Sr2CrReO6 in Fm-3m, neutral O vacancy, O-rich by r²SCAN → ΔE<sub>f</sub> 5.2 eV
pseudowollastonite-type strontium germanate, neutral vacant O site, O-rich regime by HSE06 → ΔE<sub>f</sub> 3.3 eV
CdIr2O6 in P-31m, neutral O vacancy, O-rich by r²SCAN → ΔE<sub>f</sub> 2.9 eV
Mn5O8 in C2/m, neutral Mn vacancy, Mn-rich by r2SCANh → ΔE<sub>f</sub> 5.4 eV
Sr4Cu2O7 in P21/c, neutral O vacancy, O-rich by r2SCAN+rVV10 → ΔE<sub>f</sub> 1.4 eV
ZrTa3N6 in P21/m, neutral N vacancy, N-rich by r²SCAN → ΔE<sub>f</sub> 2.8 eV
HfTiO4 in P-1, neutral Ti vacancy, Ti-rich by r²SCAN → ΔE<sub>f</sub> 14.0 eV
NbNiGe in Pnma, neutral vacant Nb site, Nb-rich regime by PBEsol → ΔE<sub>f</sub> 2.4 eV
La<sub>2</sub>Ni<sub>2</sub>Ag in Cmmm, neutral vacant Ni site, Ni-rich regime by r²SCAN → ΔE<sub>f</sub> 0.5 eV
Ti<sub>2</sub>GeO<sub>6</sub> in Ibam, neutral vacant O site, O-rich regime by HSE06 → ΔE<sub>f</sub> 4.0 eV
PtAsBr in P4<sub>2</sub>/mmc, neutral vacant Br site, Br-rich regime by r²SCAN → ΔE<sub>f</sub> 1.4 eV
Ba<sub>2</sub>Y<sub>2</sub>O<sub>5</sub> in Ima2, neutral vacant Ba site, Ba-rich regime by r²SCAN → ΔE<sub>f</sub> 7.8 eV
ordered CdTe<sub>0.8</sub>S<sub>0.2</sub> in R3m, neutral vacant S site, S-rich regime by r²SCAN → ΔE<sub>f</sub> 2.5 eV
Ag<sub>3</sub>PTe<sub>4</sub> in Pmn2<sub>1</sub>, neutral vacant Ag site, Ag-rich regime by r²SCAN → ΔE<sub>f</sub> 0.1 eV
AgIn<sub>5</sub>Te<sub>8</sub> in P-42m, neutral vacant Te site, Te-rich regime by r2SCAN+rVV10 → ΔE<sub>f</sub> 1.6 eV
Tl<sub>4</sub>SiS<sub>4</sub> in Cc, neutral vacant Si site, Si-rich regime by r²SCAN → ΔE<sub>f</sub> 3.9 eV
CuIn2AsTe2 in I-4m2, neutral Cu vacancy, Cu-rich by r2SCAN+rVV10 → ΔE<sub>f</sub> 0.3 eV
Ag<sub>2</sub>HgGeSeS<sub>3</sub> in Cm, neutral vacant Ag site, Ag-rich regime by r²SCAN → ΔE<sub>f</sub> 0.7 eV
double perovskite calcium orthotellurate, neutral vacant O site, O-rich regime by r2SCAN+rVV10 → ΔE<sub>f</sub> 4.1 eV
Hg<sub>2</sub>CdTe<sub>2</sub>Se in Cmc2<sub>1</sub>, neutral vacant Se site, Se-rich regime by r2SCAN+rVV10 → ΔE<sub>f</sub> 1.9 eV
Ca<sub>2</sub>Au<sub>9</sub>Zn<sub>3</sub> in C2/c, neutral vacant Zn site, Zn-rich regime by r²SCAN → ΔE<sub>f</sub> 1.1 eV
Nd<sub>4</sub>Au<sub>5</sub>Zn<sub>3</sub> in Pm, neutral vacant Zn site, Zn-rich regime by r²SCAN → ΔE<sub>f</sub> 1.1 eV
TaCuAg2Te4 in P-42m, neutral Te monovacancy, Te-rich growth conditions by r²SCAN → ΔE<sub>f</sub> 2.9 eV
BiInS<sub>2</sub> in R-3m, neutral vacant Bi site, Bi-rich regime by r²SCAN → ΔE<sub>f</sub> 0.9 eV